First-principles data

PBE run on TiOSe (space group #59) finished: theoretical density = 4.15 g/cm3, energy relative to the most stable decomposition products = 90 meV atom⁻¹, cohesive energy of the solid = 5.67 eV atom⁻¹
HSE06 run on Cu₂Se (copper(I) selenide) (space group #96) finished: net magnetization = 0.00 μB/atom
r2SCAN run on Ba₂Ca₃Bi₃O₁₂ (space group #189) finished: volume = 15.2 Å3/atom
PBE run on LiYS₂ (space group #166) finished: theoretical density = 3.25 g/cm3, energy relative to the most stable decomposition products = -42 meV atom⁻¹, cohesive energy of the solid = 4.86 eV atom⁻¹